We ran r2SCAN on LiHg3 in P6_3/mmc and found that its minimum eigenvalue of the electron-phonon resistivity tensor ρ_e-ph at 300 K is 24.24 μΩ-cm.